{"formula": "the (20-21)[1-210] symmetric tilt grain boundary in hcp Hf", "xc": "r2SCAN", "nearest-neighbor Hf-Hf distance [Å]": 2.92}